Simulation summary

We ran DFT-PBE on NbMoPt2 (Pm) and found that its electronic density of states near the Fermi level (within about 0.2 eV) is 0.897 states/eV per atom.